Crystal & Case & Method & Remark & Core-level O 1s binding-energy shift (relative to the perfect crystal) [eV] & Initial-state part of the O 1s shift (relative to the perfect crystal) [eV] & Final-state (screening) part of the O 1s shift (relative to the perfect crystal) [eV] \\
\hline
alpha-quartz SiO$_{2}$ & C$_\text{i}$ center, charge -2, atom: O with 1 C at 1.45 Å and 1 Si at 1.72 Å, part of the defect & r²SCAN ΔSCF & such values missed their lab check & -4.20 & -3.56 & -0.64 \\